Calculated properties

Q: What does mBJ give for stannite CdCu2SiTe4 (+2.4% biaxial strain in the (110) plane)?
A: The hole eff. mass (directional harmonic avg.) is 0.322 m_0.

Q: What does PET-MAD-S 1.6 (machine-learned potential) give for NbS (P-6m2, no. 187) (+1% biaxial strain in the (10-10) plane)?
A: The strain energy Es is 2.843 meV/atom and the average of the two in-plane principal stresses (tension taken as positive) is 2.811 GPa.

Q: What does DFT-HSE06 give for K2TeI6 (I4/m, no. 87) (remark: doubtful)?
A: The hole eff. mass (directional harmonic avg.) is 1.049 m_0.

Task: estimate the PET-OMat-S (machine-learned potential) result for Al2CoCu2 (I4/mmm, no. 139).
Answer: lowest zone-centre optic mode frequency (negative when imaginary) 139.5 cm^-1